With r²SCAN+rVV10, we obtain for the reaction Zn-O + H2 → Zn-H + H-O of one molecule with one Zn-O bond in amorphous-phase InGaZnO4 (at one 1.99 Å bond picked for a low product, with the attacked Zn bonded to 4 O, and the leaving O to 1 Ga, 1 Zn and 1 In at angles of 100° and 116° to the bond, before the molecule comes) (remark: a learned potential made the glass) a Bader charge on Zn at the site of attack of 1.28 e and an atoms-in-molecules (AIM) net charge of the leaving oxygen of -1.27 e.